We ran DFT (r2SCAN) on a pair made of a niobium atom occupying a hafnium lattice site and a vacancy on the oxygen sublattice in monoclinic HfO2 (P21/c) (at the O site with 4 Hf neighbors (average distance 2.20 Å), spin moment 1 μB in the -2 charge state and 2 μB in the -3 charge state, with the -3 charge state in a metastable structure) (remark: one charge would lose its carrier to a band; such barriers missed their lab check, and real ones can be far lower) and found that its classical capture barrier from the configuration-coordinate curves (electron capture at charge -2) is 0.33 eV.